Computed values

Task: estimate the rev-vdW-DF2//r2SCAN+rVV10 result for Co(CO)3(NO) adsorbed on a full inhibitor layer of butanethiol (bound by BuSH → C4H9S* + ½ H2; 5.6 per nm²), less one molecule per cell, on bare TiN(100) slab (1.78 nm² of surface per supercell) (remark: not checked against measurements; its electronic state is in doubt; the reference layer relaxed to a lower form).
Answer: energy of molecular adsorption, with negative values meaning bound -0.31 eV

Q: What does RPBE//r2SCAN+rVV10 give for bis(cyclopentadienyl)ruthenium adsorbed on Ru(0001), with a full layer of H in fcc hollows (1.01 nm² cell) (remark: not checked against measurements)?
A: The energy of molecular adsorption, with negative values meaning bound is 0.25 eV.

Q: What does rev-vdW-DF2//r2SCAN+rVV10 give for the reaction [C3H7O]* + Hf(NMe2)4 → NMe2* + [C3H7O]Hf(NMe2)3 (Hf(NMe2)4 = tetrakis(dimethylamido)hafnium) at a full inhibitor layer of isopropanol (bound by iPrOH + OH* → C3H7O* + H2O; 5.0 per nm²), less one molecule per cell, on amorphous HfO2 with 6.7 OH per nm² (1.19 nm² cell) (remark: not checked against measurements; an unconfirmed saddle; one patch of a glass that a learned potential made)?
A: The apparent activation energy relative to the separated reactants is 2.37 eV and the activation barrier relative to the adsorbed state is 2.99 eV.

Q: What does transition-state theory on rev-vdW-DF2//r2SCAN+rVV10 give for tricarbonyl(trimethylenemethane)ruthenium adsorbed on α-cristobalite SiO2(101) with 4.9 NH2 per nm² (1.63 nm² cell) (remark: not checked against measurements; the slab has a lower form; the surface is metastable, as it has a lower form)?
A: The log10 of the molecular desorption rate constant in s⁻¹ at 150 °C is 12.7.

Q: What does rev-vdW-DF2//r2SCAN+rVV10 give for dimethylbis(methylcyclopentadienyl)hafnium adsorbed on a full inhibitor layer of bis(dimethylamino)dimethylsilane (bound by SiMe2(NMe2)2 → SiC4H12N* + C2H6N*; 1.3 per nm²), less one molecule per cell, on clean W(110) surface (1.48 nm² of surface per supercell) (remark: not checked against measurements; the inhibitors move aside, over an unknown barrier)?
A: The energy of molecular adsorption, with negative values meaning bound is -1.51 eV.

Q: What does optB88-vdW//r2SCAN+rVV10 give for bis(ethylcyclopentadienyl)ruthenium adsorbed on bare Cu(110) (1.08 nm² cell) (remark: not checked against measurements; crowded by its periodic images)?
A: The energy of molecular adsorption, with negative values meaning bound is -1.08 eV.